{"compound": "MoSi2", "space_group": "I4/mmm", "system": "B trapped at a vacancy of Mo, B next to 4 Si and 3 Mo", "method": "r2SCAN meta-GGA", "lowest of the three local vibrational mode energies of B (host atoms fixed) [meV]": 64, "B LVM energy (middle of 3 modes, fixed host) [meV]": 85, "highest of the three localised-mode energies of boron (frozen host) [meV]": 91}